{"compound": "C1 Ge3", "space_group": "R-3m, rhombohedral", "method": "DFT-PBEsol", "DOS within ~0.2 eV of E_F [states/eV per atom]": 0.113}
{"compound": "SrAlSi", "space_group": "I41md", "method": "OFR2", "DOS within ~0.2 eV of E_F [states/eV per atom]": 0.418}
{"compound": "Ba6 O3 Se5 Zr1", "space_group": "Fmm2, orthorhombic", "method": "DFT-r2SCAN", "remark": "without LO-TO splitting", "highest-frequency Γ mode without LO–TO splitting [1/cm]": 613}
{"compound": "H2 Se1 Sr2", "space_group": "I4/mmm, tetragonal", "method": "DFT (LDA)", "V/N [Å³/atom]": 18.9}
{"compound": "PtNi3O6", "space_group": "R3", "method": "DFT-HSE06", "remark": "without LO-TO splitting", "highest-frequency Γ mode without LO–TO splitting [1/cm]": 688}
{"compound": "Ba6InGaO10", "space_group": "I-42m", "system": "+3% biaxial strain in the (001) plane", "method": "DFT-PBEsol", "V/N [Å³/atom]": 17.8}
{"compound": "Al4 Ir5 Mo2 Ru1", "space_group": "I4/mmm, tetragonal", "method": "DFT-r2SCAN", "E_f [eV/atom]": -0.75}
{"compound": "B1 Mg1 N2 Na1", "space_group": "I-4m2, tetragonal", "method": "DFT-r2SCAN", "lattice parameter a [Å]": 4.081, "c [Å]": 8.852, "density [g/cm³]": 1.940, "mean nearest-neighbor separation [Å]": 1.692, "average bond length from Mg to its 4 closest atoms [Å]": 2.220}